Calculated properties

substitutional As at the Ti site 1.8 Å below the Si-terminated C54-TiSi2(111) surface (a < b < c setting, As relaxes off-site) was studied in rev-vdW-DF2 (remark: the clean surface is partly reconstructed; metastable, as the impurity lies lower away from the site), where its Δz of As from the topmost clean-surface atoms (positive outward) equals 0.46 Å, its deviation of the arsenic atom from the regular lattice position equals 2.31 Å, its shortest As–Si distance equals 2.38 Å, its net charge on arsenic (Bader partitioning) equals -0.44 e and its maximum relaxation distance of any host atom equals 0.75 Å.